First-principles data

amorphous InGaZnO₄ quenched at 270 K/ps, Zn atom (bonded to 4 O; 2.83 Å from the defect) at an O vacancy (charge 0; the missing O was bonded to 1 In, 1 Ga and 2 Zn; nearest metals In at 1.6 Å, Zn at 1.8 Å, Ga at 2.3 Å, Zn at 2.8 Å and Ga at 3.4 Å)
functional: r²SCAN
remark: not checked against measurements; a learned potential made the glass; with the core hole its sign may differ
initial-state ΔBE(Zn 1s) vs. the Zn mean in the defect-free film: 0.33 eV
initial-state ΔBE(Zn 1s) vs. the same atom without the defect: 0.23 eV

α-cristobalite SiO₂(101) surface with a coverage of 4.9 F/nm², etch step (*O)SiF3 + HF(g) + H2O(g) → *OH + H2O(g) + SiF4(g) (HF breaking the last Si-O back bond, with H2O as the proton's relay; once the site has reacted with 2 HF), 1.63 nm² slab model
functional: r²SCAN+rVV10
product O-H bond length (new bond): 0.96 Å